Simulation summary

We ran LDA (VWN) on MgMnRhPt [F-43m] and found that its calculated band gap is 0.00 eV.